{"compound": "BaZnMo2O8", "space_group": "P-3m1", "system": "(10-10) surface, ending in O (out of MoO2) over MoO (out of MoO2) and 2 O, from the bulk band edges", "method": "r²SCAN", "ionization potential (IP) [eV]": 8.95}
{"compound": "aluminum arsenide", "system": "beryllium–hydrogen complex (Be_Al–H_i)", "method": "HSE06", "association energy (Be_Al^- + H_i^+ → (Be_Al-H_i)^0, energy released on pairing) [eV]": 0.95}
{"compound": "Y2Te3", "space_group": "R-3m", "system": "Zr on Y's site, in the growth that favours it most", "method": "r²SCAN+rVV10 with HSE06 band edges", "remark": "further charges may be stable", "formation energy at the VBM for charge state +1 [eV]": -0.23, "formation energy at the VBM for charge state 0 [eV]": 0.96, "formation energy at the VBM for charge state -1 [eV]": 2.59}
{"compound": "monoclinic gallium(III) selenide(010) surface", "system": "Se termination above GaSe, from the bulk band edges", "method": "r²SCAN", "ionization potential (IP) [eV]": 5.64}
{"compound": "monoclinic La2ZnPdO6", "space_group": "P21/c, no. 14", "system": "substitutional fluorine on the oxygen site (FO), Wyckoff 4e, x = 0.34, y = 0.21, z = 0.05", "method": "HSE06", "donor level (+/0) above E_v [eV]": 1.83, "donor level (+/0) below E_c [eV]": 1.11, "acceptor level (0/-) above E_v [eV]": 2.78, "acceptor level (0/-) below E_c [eV]": 0.16}
{"compound": "monoclinic Ba2Nb6O15(TeO3)2(20-1) surface", "space_group": "C2/m, no. 12", "system": "a half layer of O termination above O", "method": "r²SCAN", "energy of filled surface states above the top of the valence band [eV]": 0.28, "direction-averaged surface stress (tensile positive) [N/m]": 0.0}
{"compound": "monoclinic Sr2InTaO6(10-1) surface", "space_group": "P21/c, no. 14", "system": "O termination above O and O, from the bulk band edges", "method": "HSE06", "ionization potential (IP) [eV]": 7.39}
{"compound": "Ba4Ta2O9", "space_group": "P63/m", "system": "La on Ba's site, site 2b at 0 0 0", "method": "r²SCAN with HSE06 band edges", "remark": "further charges may be stable", "zero-phonon line energy E_ZPL for capture of a hole by the defect with charge 0 [eV]": 4.79, "d_FC (hole capture, initial charge state 0) [eV]": 1.10, "average phonon energy for hole capture in charge state 0 [meV]": 64, "lower limit on the Huang–Rhys factor for hole capture by a center of charge 0": 17.1, "classical barrier ΔE_b for non-radiative hole capture in the 0 charge state [eV]": 3.10, "luminescence peak if a centre of charge 0 captures a hole radiatively [eV]": 3.69}
{"compound": "monoclinic AgAuO2", "space_group": "C2/m, no. 12", "method": "r²SCAN+rVV10", "volume per atom [Å^3/atom]": 14.3}
{"compound": "FeSbO2F2", "space_group": "C2/c", "system": "(301) surface, ending in FeSbO2F2 over FeSbO2F2, from the bulk band edges", "method": "r²SCAN+U", "electron affinity [eV]": 5.49}
{"compound": "Sr3ScP3", "space_group": "P21/c", "system": "S on P's site, site 4e at 0.38 0.08 0.66, in the growth that favours it most", "method": "r²SCAN+rVV10 with HSE06 band edges", "remark": "further charges may be stable", "formation energy at the VBM for charge state +1 [eV]": -0.85, "formation energy at the VBM for charge state 0 [eV]": 1.13, "formation energy at the VBM for charge state -1 [eV]": 3.91}
{"compound": "triclinic Gd5Y11O24(01-1) surface", "space_group": "P1, no. 1", "system": "YO2 termination above O, from the bulk band edges", "method": "HSE06", "electron affinity [eV]": 0.37}
{"compound": "2H-tungsten diselenide", "system": "substitutional chlorine on the selenium site (ClSe)", "method": "r²SCAN+rVV10 with HSE06 band edges", "donor level (+/0) above E_v [eV]": 1.21, "donor level (+/0) below E_c [eV]": 0.29}
{"compound": "monoclinic HfO2", "space_group": "P21/c", "system": "Ti on Hf's site next to interstitial H", "method": "HSE06", "M_tot (q = +1) [μB]": 0, "M_tot (q = 0) [μB]": 1, "M_tot (q = -2) [μB]": 1, "M_tot (q = -3) [μB]": 2}
{"compound": "tetragonal strontium disulfide(100) surface", "space_group": "I4/mcm, no. 140", "system": "S termination above Sr", "method": "r²SCAN", "γ_surf [J m⁻²]": 0.66}
{"compound": "MgSnP2", "space_group": "I-42d", "system": "O on P's site", "method": "r²SCAN with HSE06 band edges", "emission FWHM at 300 K for hole capture in charge state -1 [eV]": 0.34}
{"compound": "2H-YCuO2", "space_group": "P63/mmc", "system": "interstitial H", "method": "r²SCAN with HSE06 band edges", "unpaired electron count at charge +1": 0.00, "unpaired electron count at charge 0": 1, "unpaired electron count at charge -1": 0.00}
{"compound": "orthorhombic TaWB(110) surface", "space_group": "Cmcm, no. 63", "system": "Ta termination above Ta", "method": "r²SCAN", "WF [eV]": 4.26}
{"compound": "orthorhombic Mg3Nb2O8", "space_group": "Cmce, no. 64", "system": "neutral vacancy on the oxygen sublattice (VO), at (0.24, 0.12, 0.49), Wyckoff 16g, in the O-rich regime", "method": "r²SCAN", "defect formation energy [eV]": 6.23}
{"compound": "La21Fe8C12Bi7", "space_group": "Fm-3m", "system": "(100) surface, ending in La5Bi5 over 2 C", "method": "r²SCAN", "WF [eV]": 3.19}
{"compound": "tetragonal Bi2OS2", "space_group": "P4/nmm, no. 129", "system": "neutral vacancy on the sulfur sublattice (VS), Wyckoff 2c, x = 0.25, y = 0.25, z = 0.39, sulfur-rich", "method": "r²SCAN+rVV10", "defect formation energy [eV]": 1.97}
{"compound": "monoclinic ZrO2", "space_group": "P21/c", "system": "C on O's site next to C on O's site", "method": "HSE06", "remark": "a level of C_O–C_O may be missing", "transition level (0/2-) above E_v [eV]": 4.08, "transition level (0/2-) below E_c [eV]": 1.12, "transition level (2-/4-) above E_v [eV]": 4.57, "transition level (2-/4-) below E_c [eV]": 0.63}
{"compound": "monoclinic Ag3P11", "space_group": "Cm, no. 8", "system": "vacancy on the silver sublattice (VAg), 2a site at (0, 0, 0)", "method": "HSE06", "remark": "From another starting structure this defect rearranged the whole cell, so a lower form exists, its energies are upper limits, and its levels may be wrong", "acceptor level (0/-) above E_v [eV]": 0.04, "acceptor level (0/-) below E_c [eV]": 1.40}
{"compound": "Fe2AlO4 spinel", "space_group": "Fd-3m, no. 227", "method": "r²SCAN", "saturation magnetization [T]": 1.49, "electron spin polarisation at ε_F [%]": -100}